First-principles data

According to HSE06, the neutral Al_Ca defect in CaPt₄Al₆ (P6̄m2) (66-atom cell) has a DOS within ~0.4 eV of E_F of 0.302 states/eV per atom. At the r2SCAN+D3(BJ) level, a free-standing 2D crystal of Ca₂PbI₆ (P3̄1m) (3 layers) shows a m_e* of 0.77 m_e.